Simulation summary

[r2SCAN-D4/SMD//B3LYP-D4 with 12 explicit outer waters] aqueous complex formation ([Fe(H2O)6]^2+ + H3SiO4^- = [Fe(H3SiO4)(H2O)5]^+ + H2O), ligand, in any protonation state: silicate (remark: the same calculation in ωB97M-V/SMD missed its lab check; the method's mean absolute error on like measurements is 1.9 log units): log10 of the binding constant at 25 °C = 3.4
[HSE06 (relaxed in HSE06)] oxygen interstitial (O_i) in amorphous In-Zn oxide with In:Zn = 2:1, at a site where it rests at charge 0 as a peroxide ion, with O bonded to Zn at 2.02 Å, In at 2.31 Å, and O bonded to In at 2.12 Å, Zn at 2.15 Å, Zn at 2.16 Å (remark: a learned potential made the glass; not checked against measurements, and a related check on crystals missed; the RPA puts such levels lower in energy; one site in one model): transition level below conduction band (0/-2) = 0.52 eV
[r2SCAN+rVV10] W (110), bare, reaction [C5H7O2]* + Hf(NEtMe)4 → NEtMe* + [C5H7O2]Hf(NEtMe)3* (Hf(NEtMe)4 = tetrakis(ethylmethylamido)hafnium) at a full inhibitor layer of acetylacetone (enol) (bound by Hacac → C5H7O2* + ½ H2; 2.7 per nm²), 1.48 nm² cell (remark: not checked against measurements; from a constrained structure, not a true saddle): transition-state energy (relative to the separated reactants) = 4.05 eV, activation barrier (from the adsorbed state) = 4.94 eV
[DD-RSH-CAM] α-quartz O2Si (space group No. 154), bromine dopant on an oxygen site (BrO) (remark: a charge may not be stable; this method missed its lab check on levels): zero phonon line (hole capture at charge 0) = 7.55 eV, relaxation energy (hole capture at charge 0) = 3.22 eV, mean phonon energy (hole capture at charge 0) = 63 meV, lower bound on the Huang Rhys factor (hole capture at charge 0) = 51.4, classical barrier to nonradiative capture (hole capture at charge 0) = 1.46 eV, emission peak if radiative (hole capture at charge 0) = 4.33 eV
[B3LYP-D4/C-PCM with no outer waters] [Cu(S2O3)(H2O)3](aq), square pyramidal, doublet, ligand bound by 1 S and 1 sulfuryl O; ligand, in any protonation state: thiosulfate: highest harmonic wavenumber = 3833 cm-1
[ωB97X-D3(BJ)] gaseous CF3CO, name: trifluoroacetyl radical: zero-point energy = 0.578 eV, lowest harmonic wavenumber = 56 cm-1, highest harmonic wavenumber = 2010 cm-1
[r2SCAN ΔSCF on HSE06 geometries] Al2O3 on GaAs(001) (Ga-term.), Al atom (bonded to 5 O at 1.82 to 1.93 Å; 6.4 Å into the amorphous Al2O3 from the interface) in a stack (remark: atoms' shifts narrowly missed their lab check; one small model of the interface; the frozen core made Al's shifts 12% off in test molecules): core-level Al 2p binding-energy shift (relative to the mean line inside the amorphous Al2O3) = 0.89 eV
[PBE0-D3(BJ)/SMD//B3LYP-D4] the aqueous cleavage of the Si-O bond of SiF-O at a corner of the cage Si4O6, whose other corners bear H (a cluster model of SiO2) by HF2⁻, 3 further explicit waters, etchant at 1 mol/L, associative path (remark: this method missed its lab check): Gibbs energy barrier at 25 °C (largest rise from the reactants or any minimum reached first) = 37.7 kJ/mol, log10 of the Eyring rate per bond in s⁻¹ (25 °C, 1 mol/L of etchant) = 6.2
[RPBE] Mg-alloyed Ta(110), with a top-layer Mg fraction of 0.25 (remark: the added element's arrangement is assumed): work function = 4.2 eV
[RPBE//rev-vdW-DF2] reaction Ru(dmbd)* + O* → Ru(CH3C(CH)C(CH2)CH3)* + OH* on Ru(0001), dmbd: 2,3-dimethylbutadiene: activation barrier from the separately adsorbed reactants = 1.65 eV
[r2SCAN+rVV10] free-standing (110) slab of monoclinic (P21/c) Hf0.5Zr0.5O2 with 4 cation layers, Hf and Zr in alternate planes, bare (remark: the same calculation in HSE06 missed its lab check; the k-mesh can miss a band edge): ionisation energy (from the bulk band edge, mean of both faces) = 6.20 eV
[B2GP-PLYP-D3(BJ)//ωB97X-D3(BJ)] gas-phase ion-pair formation e⁻ + GaCl(NMe3) → GaCl⁻ + NMe3⁺ + e⁻ (remark: not checked against measurements): thermochemical threshold energy at 0 K = 8.17 eV
[r2SCAN molecular dynamics] structurally rearranged amorphous Si3N4 surface bearing NH2 and NH groups, one impact of a neutral 5 eV H atom, incident along the normal, on a line that passes 1.12 Å from N 4.2 Å below the top and 0.41 Å from Si 5.2 Å below the top, slab at 0 K, depths below the host's highest atom, negative above it (remark: the total energy wasn't well conserved; one trajectory, not a mean; a learned potential made the glass): gain in potential energy (at 55.4 fs) = 0.35 eV, gain in potential energy (at 96.7 fs) = 0.35 eV
[HSE06 at r2SCAN's lattice] zircon-type HfO4Si, hydrogen at an interstitial site (H_i), charge +1, C1 symmetry, local vibrational mode: the highest of 4, mainly a stretch of O-H (remark: rough, as the stretch pulls hard on its neighbours): harmonic wavenumber = 3273 cm-1
[PBEsol] LuCoC2 (space group Amm2), r2SCAN structure, axes a < b < c: ballistic conductance per area (across the (111) plane) = 0.428 ×10¹⁵ S/m²
[PBEsol ΔSCF on r2SCAN+rVV10 geometries] AlN (10-10) face with all top aluminum sites singly occupied by NH2 and all top nitrogen sites singly occupied by hydrogen, N atom (in C6H18HfN3; bonded to 2 C and Hf; one of 3 alike) of the adsorbed product of the step N-H* + Hf(NMe2)4 → N-Hf(NMe2)3* + HNMe2, coverage 1.08 per nm² (remark: not checked against measurements; the product may have lower forms): core-level N 1s binding-energy shift (relative to N bonded to 2 C and Hf in gaseous Hf(NMe2)4) = -1.62 eV
[CCSD(T)//PBE0-D3(BJ)] the gas-phase reaction Hf(OEt)4 + H2S → Hf(OEt)3(SH) + EtOH (remark: not checked against measurements; the saddle lies below the separated products; the barrier from the reactants' complex may be much higher): activation enthalpy at 298 K (one step, from separated reactants) = 12.9 kJ/mol
[r2SCAN+rVV10] PH3 on O-terminated TiN(111), with 1 ML O in the next-layer N sites and 1/3 of the O atoms capped by H, coverage 1.08 per nm², intact (remark: an idealized termination): deformation energy of the surface = 0.02 eV, deformation energy of the adsorbate = 0.01 eV, interaction energy of the deformed adsorbate and surface = -0.39 eV, nonlocal dispersion term of the adsorption energy = -0.15 eV, zero-point energy change on adsorption = 0.05 eV, highest harmonic wavenumber of the adsorbate = 2440 cm-1
[r2SCAN ΔSCF] monoclinic HfO2(010) between W(110) electrodes with 5.6 more O per nm², Hf atom (bonded to 6 O at 1.98 to 2.38 Å; 3.5 Å from the defect's centre; 3.0 Å into the monoclinic HfO2(010) from the electrode's outer plane) at Cl on O's site (2.1 Å into the monoclinic HfO2(010) from the electrode's outer plane) in a stack (remark: atoms' shifts narrowly missed their lab check; one small model of the interface; includes a wider rearrangement of the stack; atoms move off their sites; a final state screened by an electron from the metal, up to 1 eV under the poorly screened one; the oxide's binding energies are probably too high): difference of the Hf 4f binding energy from that of gaseous HfF4 (the solid's counted from the Fermi level, and the gas's from the vacuum level) = -8.58 eV
[PBE0-D3(BJ)] gas-phase reaction Te(SiMe3)2 + H2O → Te(SiMe3)(OH) + SiHMe3: magnitude of the transition state's imaginary frequency = 1611 cm-1, O-H distance in the transition state (breaking bond) = 1.231 Å, Te-Si distance in the transition state (breaking bond) = 3.089 Å, Si-H distance in the transition state (forming bond) = 1.841 Å, Te-O distance in the transition state (forming bond) = 2.203 Å
[HISS] GaN, potassium dopant on a gallium site (KGa), net spin 1 μB at charge -1 and 0 μB at charge -2 (remark: such values missed their lab check): emission width at 0 K (electron capture at charge -1) = 0.44 eV, emission width at 0 K (hole capture at charge -2) = 0.42 eV
[PBEsol] indium and niobium co-doped tetragonal-phase HfO2 (P42/nmc), at 3.12% and 3.12% of cation sites, respectively, stress-free, one quasi-random Hf30InNbO64 cell (remark: not checked against measurements): mean optical permittivity = 5.22
[HSE06 ΔSCF on r2SCAN+rVV10 geometries] (0001)-oriented α-Al2O3 with its surface hydroxylated to 15.3 bridging OH per nm², surface O atom (bonded to 2 H and 2 Al; donating 3 H bonds to O, donating an H bond to S; level with the adsorbate-free surface's top heavy atom) beside reacted MeSO3H (split into CH3O3S (with no bond to the surface) and H (on O)), coverage 0.73 per nm² (remark: its lab check passed, but had no case like this; other products may be lower): core-level O 1s binding energy (from the vacuum level of the adsorbate-free surface, calibrated to one measured line) = 537.56 eV, core-level O 1s binding-energy shift (relative to the substrate's own line) = 3.40 eV
[r²SCAN] Tl-doped Ge (Fd-3m, 3.4×10²⁰ cm⁻³, 0.781 at.% substitutional Tl), periodic array of neutral dopants, at the undoped r2SCAN lattice (remark: not checked against measurements): theoretical change in the band gap from the dopants' lattice strain alone = -0.015 eV